Formula; Case; Theory; Remark; Result
Ga2O3 (amorphous); "Ga atom (bonded to 4 O; 3.17 Å from the defect) at interstitial H (charge -1; as H on metal; nearest metals Ga at 1.7 Å, Ga at 1.9 Å, Ga at 2.8 Å, Ga at 3.2 Å and Ga at 3.3 Å)"; HSE06 on r²SCAN geometries; "such values missed their lab check; a learned potential made the glass; usually not the lowest form at this charge"; ⁷¹Ga NMR quadrupolar coupling parameter C_Q 20.6 MHz
amorphous In-Ga oxide (In:Ga = 1:5); "Ga atom (with a share of the trapped electrons; neighbours O at 1.89, 1.94 and 1.95 Å; nearest metal In at 2.62 Å; 2.57 Å from the defect) at interstitial H (charge -1; as a hydroxyl; nearest metals In at 2.5 Å, Ga at 2.6 Å, Ga at 2.6 Å, In at 3.0 Å and Ga at 3.2 Å)"; LAK on r²SCAN geometries; "such values missed their lab check; a learned potential made the glass; metals trap two of the electrons, and in HSE06 such forms are almost never as stable as charge +1"; "⁷¹Ga NMR quadrupolar coupling parameter C_Q -18.5 MHz; EFG asymmetry parameter η 0.49"
non-crystalline In-Ga oxide of metal composition In:Ga = 1:2; Ga atom (bonded to 4 O at 1.79 to 1.91 Å), quenched, defect-free, sample ID 8; LAK on r²SCAN geometries; "such values missed their lab check; a learned potential made the glass; the sign means little, as η is near 1"; ⁷¹Ga NMR quadrupolar coupling parameter C_Q 11.8 MHz
amorphous Ga-Zn oxide (Ga:Zn = 5:1); Ga atom (bonded to 5 O at 1.82 to 2.31 Å), defect-free, quenched sample 4; LAK on r²SCAN geometries; "such values missed their lab check; a learned potential made the glass"; ⁷¹Ga NMR quadrupolar coupling parameter C_Q 23.8 MHz
non-crystalline Ga-Zn oxide of metal composition Ga:Zn = 1:1; "Ga atom (bonded to 4 O; 3.79 Å from the defect) at an O vacancy (charge 0; the missing O was bonded to 1 Ga and 2 Zn; nearest metals Ga at 1.5 Å, Zn at 1.6 Å, Zn at 1.8 Å, Zn at 2.9 Å and Zn at 3.8 Å)"; LAK on r²SCAN geometries; "such values missed their lab check; a learned potential made the glass"; ⁷¹Ga NMR quadrupolar coupling parameter C_Q 15.3 MHz
non-crystalline Ga-Zn oxide of metal composition Ga:Zn = 2:1; Ga atom (bonded to 4 O at 1.82 to 1.92 Å) (the lower in coupling of 2 such), quenched, defect-free, sample ID 7; r²SCAN with semicore states; "such values missed their lab check; a learned potential made the glass"; ⁷¹Ga NMR quadrupolar coupling parameter C_Q -16.7 MHz
amorphous In-Ga-Zn oxide (In:Ga:Zn = 2:3:1); "Ga atom (bonded to 4 O; to 5 O without the defect; 2.13 Å from the defect) at interstitial H (charge -1; as a hydroxyl; nearest metals Ga at 2.1 Å, Ga at 2.3 Å, In at 2.4 Å, Zn at 2.7 Å and Zn at 3.2 Å)"; HSE06 on r²SCAN geometries; "such values missed their lab check; a learned potential made the glass; the structure isn't a minimum in HSE06; metals trap two of the electrons, and in HSE06 such forms are almost never as stable as charge +1"; ⁷¹Ga NMR quadrupolar coupling parameter C_Q 24.4 MHz
non-crystalline In–Ga–Zn oxide with [In]:[Ga]:[Zn] = 3:2:1; "Ga atom (with a share of the trapped electrons; neighbours O at 1.83, 1.88 and 1.95 Å; nearest metal In at 2.63 Å; 2.48 Å from the defect) at an O vacancy (charge 0; the missing O was bonded to 1 In, 1 Ga and 1 Zn; nearest metals Zn at 2.1 Å, In at 2.3 Å, Ga at 2.5 Å, Ga at 2.6 Å and Zn at 3.2 Å)"; LAK on r²SCAN geometries; "such values missed their lab check; a learned potential made the glass; the sign means little, as η is near 1"; "⁷¹Ga NMR quadrupolar coupling parameter C_Q 14.7 MHz; EFG asymmetry parameter η 0.94"